According to PET-OMAD-S (machine-learned potential), AgLiSe (P4/mmm) has a volume per atom of 23 A^3/atom. At the PET-OMat-S (machine-learned potential) level, CdSn3Te4 (Pm-3m) shows a volume per atom of 32 A^3/atom. According to AM05, monoclinic ZrO2 (P2_1/c) (+2.25% biaxial strain in the (001) plane) (remark: doubtful) has a directionally averaged hole effective mass (harmonic mean) of 2.381 m0. At the PBE level, hexagonal Laves phase HfFe2 (at 5 GPa) shows a volume per atom of 14 A^3/atom. According to PBE, InGa5AlSb7 (R3m) (+0.8% biaxial strain in the (10-10) plane) has a volume per atom of 31 A^3/atom. At the PBEsol level, Ti3Co3Ge2Si (P-6) (+2% biaxial strain in the (0001) plane) shows a density of states within about 0.2 eV of the Fermi energy of 0.926 states/eV per atom, a strain energy Es of 8.541 meV per atom and an average in-plane stress (tensile positive) of 4.780 GPa. According to SevenNet-0 (machine-learned potential), Y2HfGeO7 (Cm) has a volume per atom of 15 A^3/atom. According to HSE06@PBE, In2Al2SbPAs2 (P1) (P1 order with 56% unlike pairs) has a calculated band gap Eg of 1.1 eV.